Simulation summary

| compound | space group | theory | remark | magnetic moment per atom [μB/atom] |
|---|---|---|---|---|
| OsSb16Si16Te47 | P1 | r²SCAN+rVV10 | - | 0.0 |
| YCoSn | Pnma, No. 62 | r2SCAN | - | 0.0 |
| Zr2NiAl3 | R-3m | r2SCAN | - | 0.0 |
| Ga2SeO6 | P42/mnm, No. 136 | r²SCAN+rVV10 | - | 0.0 |
| CuCdAlS3 | C2221, No. 20 | HSE06 | - | 0.0 |
| AgPd2PtS4 | P42/m, No. 84 | r2SCAN | - | 0.0 |
| Lu6Se2S3 | C2/m, No. 12 | r2SCAN | - | 0.0 |
| Fe2ReAl | P4/mmm, No. 123 | r2SCAN | - | 0.0 |
| Ta4MoSb4 | I4/m, No. 87 | r2SCAN | - | 0.0 |
| Ni4Pb3Si | P21/m, No. 11 | r2SCAN | - | 0.0 |
| Ag8CuCd3Sn4Se12S4 | Cm, No. 8 | r²SCAN+rVV10 | - | 0.0 |
| NiGa2Te4 | P-3m1, No. 164 | r²SCAN+rVV10 | - | 0.0 |
| Ca2OSe | P4/nmm, No. 129 | r²SCAN+rVV10 | - | 0.0 |
| Al3TiN4 | Pm-3m, No. 221 | PBEsol | - | 0.0 |
| CaAl2Br8 | C2/m, No. 12 | r²SCAN+rVV10 | - | 0.0 |
| Rb2ZrTe3 | P21/c, No. 14 | r2SCAN | - | 0.0 |
| PbBi8Ge5O24 | I-4, No. 82 | r2SCAN | - | 0.0 |
| La12TaSb3O28 | C2/m | r²SCANh | - | 0.0 |
| CdGaSbS | R3m, No. 160 | r2SCAN | - | 0.0 |
| La4NiO8 | Cmmm, No. 65 | r²SCAN+U+rVV10 | - | 0.0 |
| KCu3Te2 | C2/m, No. 12 | r2SCAN | - | 0.0 |
| double perovskite Ba2NiMoO6 | - | r²SCAN+U | - | 0.0 |
| ordered Ag2Te0.5Se2.5 | I4/m, No. 87 | r²SCAN+rVV10 | - | 0.0 |
| CaLaMg | P4/nmm, No. 129 | r²SCAN+rVV10 | the magnetic order is undecided | 0.0 |